Calculated properties

gaseous tris(N,N'-diisopropylformamidinato)indium (In(iPr-fmd)3), C atom (bonded to H, N and 2 C; one of 6 alike), molecule in isolation by HSE06 ΔSCF on r²SCAN+rVV10 geometries (remark: its lab check passed, but lacked some of these elements) -> C 1s core-electron binding energy (CEBE) relative to vacuum after calibration to a single measured line 290.93 eV, C 1s chemical shift referenced to the carbon atom bonded to 4 H in the free CH4 molecule 0.08 eV
Al0.75Sc0.25N in the flat-layer P6_3/mmc-type hexagonal structure (planarity imposed), 16.7% of cation sites occupied by La, relaxed lattice parameters and positions (zero stress), one Al28Sc12La8N48 SQS, no configurational averaging by r²SCAN+rVV10 -> CN_eff(Al) 4.0, average length of bonds to Al 1.964 Å, CN_eff(La) 4.6, average length of bonds to La 2.376 Å, CN_eff(Sc) 4.6, average length of bonds to Sc 2.132 Å
methylated amorphous SiO2 (a model of SiOCH), with 2.8 Si-CH3 and 1.4 OH per nm², reaction C-H* + RuO4 → C-(RuO4·H)* at a full inhibitor layer of butyltrihydroxysilane (bound by Si(nBu)(OH)3 → SiC4H11O3* + H*; 2.8 per nm²), 1.45 nm² cell, gas at 10 Pa by transition-state theory on r²SCAN+rVV10 (remark: not checked against measurements; an unconfirmed saddle; one patch of a glass that a learned potential made; the slab may have a lower form; with estimated vibrations) -> log10(ν / s⁻¹) of the reaction out of the adsorbed state at 250 °C 11.4, base-10 logarithm of the unimolecular rate constant from the adsorbed state in s⁻¹ at 250 °C -2.4
amorphous Al2O3 with 7.2 OH/nm², reaction C4H12NOSi* + H2 → C4H13NOSi + H* at a full inhibitor layer of bis(dimethylamino)dimethylsilane (bound by SiMe2(NMe2)2 + H* → SiC4H12N* + C2H7N; 1.8 per nm²), supercell area of 1.11 nm² by r²SCAN+rVV10 (remark: this method missed its lab check on layers' densities and losses; an unconfirmed saddle; one patch of a glass that a learned potential made; the slab has a lower form) -> activation energy from the adsorbed state 1.91 eV, transition-state energy relative to the separated reactants 1.80 eV
W(001)/orthorhombic Hf0.5Zr0.5O2/W(001) stack with 6.0 extra O atoms per nm², Hf atom (bonded to 6 O at 1.95 to 2.74 Å and 1 F at 2.23 Å; bonded to the added F; 3.2 Å into the orthorhombic Hf0.5Zr0.5O2 from the electrode's outer plane that the polarization points away from) at F on O's site (1.9 Å into the orthorhombic Hf0.5Zr0.5O2 from the electrode's outer plane that the polarization points away from) in a stack by LAK ΔSCF on r²SCAN geometries (remark: atoms' shifts narrowly missed their lab check; one small model of the interface; the stack has a lower, rebuilt form; the frozen core made Hf's shifts 21% too large in test molecules) -> E_B(Hf 4f, with defect) − E_B(Hf 4f, same atom without defect) 0.02 eV
amorphous In-Ga-Zn-O (In:Ga:Zn = 1:2:1), Ga atom (with a share of the trapped electrons; neighbours O at 1.84, 1.84 and 1.89 Å; nearest metal In at 2.59 Å; 1.61 Å from the defect) at an O vacancy (charge 0; the missing O was bonded to 1 In, 1 Ga and 1 Zn; nearest metals Ga at 1.6 Å, Zn at 1.8 Å, In at 2.0 Å, Zn at 3.4 Å and Ga at 3.5 Å) by HSE06 on r²SCAN geometries (remark: such values missed their lab check; a learned potential made the glass) -> ⁷¹Ga quadrupole coupling C_Q (eQV_zz/h) 12.1 MHz, asymmetry η_Q of the quadrupole coupling tensor 0.56
surface reaction Al(CH3)(ads) + H(ads) → Al(ads) + CH4(ads) on Al-terminated Al3Ta(110) by harmonic transition-state theory on RPBE//rev-vdW-DF2 (remark: a lower minimum lies just before the saddle) -> log10 of the forward reaction rate per site in s⁻¹ at unit coverages and 200 °C -2.5, log10 of the forward reaction rate per site in s⁻¹ at unit coverages and 300 °C 0.2, log10 of the forward reaction rate per site in s⁻¹ at unit coverages and 400 °C 2.0
gas-phase reaction La(OEt)3 + NH3 → La(NH2)(OEt)2 + EtOH by ωB97M-V//PBE0-D3(BJ) (remark: not checked against measurements) -> ΔH_298K for the reaction 86.4 kJ/mol, reaction Gibbs free energy at 298 K and 1 bar 79 kJ/mol, reaction Gibbs free energy at 500 K and 1 bar 71 kJ/mol, reaction Gibbs free energy at 700 K and 1 bar 63 kJ/mol
dissociation of adsorbed NH3 into adsorbed NH2 and H on Rh(111) with 1.9 preadsorbed Cp ligands per nm², A = 1.57 nm² by harmonic transition-state theory on RPBE//rev-vdW-DF2 -> lg(k_fwd/s⁻¹) at 200 °C 0.9, lg(k_fwd/s⁻¹) at 300 °C 3.0, lg(k_fwd/s⁻¹) at 400 °C 4.5, common logarithm of the rate constant of the back reaction in s⁻¹ per site, at 300 °C and unit coverages 4.6, log₁₀ of the reaction probability per gas-surface collision at 300 °C, without blocking by the layer -10.6
Se-site S in free-standing 2H-MoSe2 single layer by hybrid DFT (HSE06) (remark: such sites, shapes and spins missed their lab check) -> net spin magnetic moment (q = 0) 0.0 μB, d_NN(S–Mo), q = 0 2.39 Å, Bader charge of the S atom in charge state 0 -0.72 e
Co(NH2)⁺ formation from gas-phase CoF(NH2) (e⁻ + CoF(NH2) → Co(NH2)⁺ + F + 2e⁻) by r²SCAN-D4//ωB97X-D3(BJ) (remark: not checked against measurements; an electronic state is unsure) -> thermochemical threshold at 0 K 12.77 eV
o-Hf0.5Zr0.5O2 layer with TiN(111) contacts on both sides and a surplus of 5.6 O atoms per nm², O atom (bonded to 1 Hf at 2.04 Å and 3 Ti at 2.13 to 2.14 Å; 1.2 Å outside the electrode's outer plane that the polarization points towards) in a stack by r²SCAN ΔSCF (remark: atoms' shifts narrowly missed their lab check; one small model of the interface; the oxide has a head-to-head domain wall; the oxide's binding energies are probably too high) -> O 1s binding energy relative to the Fermi level, calibrated to one measured line 531.40 eV
Cl substituting for Si at the coincidence interface of C54 TiSi2(001) with Si-terminated 3C-SiC(111), one solute in every 0.59 nm², 3:7 surface cells coincident, 10.7° twist, SiC lattice strained by 1.6% and 1%, axes ordered from a (shortest) to c (longest) by DFT (r2SCAN) (remark: not checked against measurements; an idealized interface, with no sites tried inside the SiC; includes a transfer of charge that parted faces wouldn't have) -> energy of segregation to the SiC free surface created by fracture, from a substitutional site in bulk TiSi2 (negative if exothermic) -3.31 eV
free-standing HfO2(111) (rhombohedral R3 parent phase, thickness of 5 cation layers), indices referred to a 5.1 × 5.1 × 5.1 Å cell, 1 F⁻ adsorbed on the positive surface and as many F substituting for O on the negative surface per 44 Å² cell by r²SCAN+rVV10 (remark: not checked against measurements; it may have no barrier to the lower form; only metastable; the k-mesh can miss a band edge) -> electron affinity E_vac − E_C (bulk E_C, surface with positive bound polarization charge) 3.35 eV, bulk-referenced electron affinity (negative polarization face) 2.80 eV
CH4* dissociation to CH3* + H* on the CoSi2(110) surface exposing both Co and Si by r²SCAN+rVV10//rev-vdW-DF2 (remark: the same calculation in rev-vdW-DF2 missed its lab check) -> activation energy (E_a) relative to the adsorbed reactant state 0.97 eV, transition-state energy relative to the gas-phase reactant 0.78 eV
AlH(N(CH3)2)2 adsorbed on Al-terminated θ-CuAl2(001) by rev-vdW-DF2 (remark: this method missed its lab check) -> binding energy to the surface (negative if bound) -2.67 eV, formation energy taking Al(s), CH4(g), NH3(g) and H2(g) as the reference states 0.99 eV
a-InGaZnO4, O atom (neighbours In at 2.10 Å (which has 5 O), In at 2.22 Å (6 O), In at 2.24 Å (5 O), In at 2.39 Å (6 O)), pristine, quenched model 2 by LAK ΔSCF on r²SCAN geometries (remark: not checked against measurements; a learned potential made the glass) -> XPS chemical shift ΔE_b of the O 1s level relative to its mean in the defect-free film 0.22 eV
ion-pair production in the gas phase (e + MoO2Cl2 → MoO2Cl⁺ + Cl⁻ + e) by r²SCAN-D4//ωB97X-D3(BJ) (remark: not checked against measurements) -> thermochemical threshold at 0 K 10.04 eV
SiCH2CHCH2_ad → CH2CHCH2_ad + Si_ad on Si-terminated NiSi2 (111) by harmonic transition-state theory on r²SCAN+rVV10//rev-vdW-DF2 (remark: the same calculation in rev-vdW-DF2 missed its lab check on barriers) -> lg(k_fwd/s⁻¹) at 200 °C 3.7, lg(k_fwd/s⁻¹) at 300 °C 5.4, lg(k_fwd/s⁻¹) at 400 °C 6.7, common logarithm of the rate constant of the back reaction in s⁻¹ per site, at 300 °C and unit coverages 5.8
β-Ga2O3 (C2/m), interstitial Ni by DFT (r2SCAN) (remark: a lower state may be missing) -> number of unpaired electrons in the +4 charge state 0.0, number of unpaired electrons in the +3 charge state 3, number of unpaired electrons in the +2 charge state 2, number of unpaired electrons in the +1 charge state 1, number of unpaired electrons in the 0 charge state 0.0, Ni site-projected magnetic moment inside the PAW augmentation sphere, defect charge +3 1.86 μB
C (Fd-3m), in shear on (111) along [1-10], other stresses relaxed by DFT (r2SCAN) (remark: this method missed its lab check) -> τ_ideal (true shear stress, first peak) 108.8 GPa, ideal-strength-to-shear-modulus ratio 0.207
aqueous conversion of [MoO2(C3H2O4)(OH)(H2O)]⁻ (distorted octahedral, singlet, ligand bound by 2 carboxyl O) to [MoO3(C3H3O4)]⁻ (tetrahedral, singlet, ligand bound by 1 carboxyl O, protonated at carboxyl O), balanced by liquid water; ligand, in any protonation state: malonate by LC-ωPBE-D3(BJ)/SMD//B3LYP-D4 with no outer waters (remark: not checked against measurements) -> ΔG° at 25 °C 4.2 kJ/mol
Si2CN4 (Aea2), interstitial H by DFT (r2SCAN) -> minimum H–N interatomic distance in charge state +1 1.04 Å, minimum H–C interatomic distance in charge state -1 1.11 Å
F_i in a-Ga-Zn-O (Ga:Zn = 1:2), site occupied as fluoride at defect charge -1, Zn cations 2.04, 2.11 and 2.15 Å from F, electron chemical potential at the CBM, ½F2 reference state by hybrid DFT (HSE06) (remark: a learned potential made the glass; not checked against measurements; one site in one model) -> E_f (q = -1) -3.55 eV